Computed values

a free-standing (111) film of 5 cation layers cut from cubic (Fm-3m) HfO2, bare, held to its symmetry / r2SCAN+rVV10 (remark: not checked against measurements; keeps its phase only while its symmetry is held) / energy relative to the most stable structure found for this film: 37 meV per cation